Computed values

1. dissociative electron attachment to gas-phase ZrCl(NH2)2 forming NH2⁻ and ZrCl(NH2): PBE0-D3(BJ)//ωB97X-D3(BJ) (remark: not checked against measurements; a ground state's spin is unsure) thermochemical threshold energy at 0 K 3.92 eV
2. reaction WO2Br2(g) + e⁻ → WO2Br(g) + Br⁻(g): PBE0-D3(BJ)//ωB97X-D3(BJ) (remark: not checked against measurements) thermochemical threshold energy at 0 K 0.73 eV
3. gas-phase dissociative ionization e⁻ + MgCl(OSiMe3) → Mg(OSiMe3)⁺ (rearranged) + Cl + 2 e⁻: ωB97M-V//ωB97X-D3(BJ) (remark: not checked against measurements) thermochemical threshold energy at 0 K 11.80 eV
4. gas-phase dissociative ionization e⁻ + ZnH(hmds) → ZnH + hmds⁺ (rearranged) + 2 e⁻, hmds: bis(trimethylsilyl)amido: PBE0-D3(BJ)//ωB97X-D3(BJ) (remark: not checked against measurements) thermochemical threshold energy at 0 K 9.49 eV
5. the gas-phase dissociative ionization e⁻ + Fe(C4H6)(CO)2 → Fe(C4H6)(CO)⁺ + CO + 2 e⁻, ligand: butadiene: PBE0-D3(BJ)//ωB97X-D3(BJ) (remark: not checked against measurements; a ground state's spin is unsure) thermochemical threshold energy at 0 K 7.77 eV
6. gas-phase dissociative electron attachment e⁻ + BMe2(NHMe) → BMe(NHMe)⁻ + CH3: CCSD(T)//ωB97X-D3(BJ) (remark: not checked against measurements) thermochemical threshold energy at 0 K 4.19 eV
7. process CHI3(g) + e⁻ → CHI2(g) + I⁺(g) + 2e⁻: PBE0-D3(BJ)//ωB97X-D3(BJ) thermochemical threshold energy at 0 K 12.21 eV
8. dissociative electron capture by Fe(NO) to form Fe + NO⁻ in the gas phase: r²SCAN-D4//ωB97X-D3(BJ) (remark: not checked against measurements; a ground state's spin is unsure) thermochemical threshold energy at 0 K 1.63 eV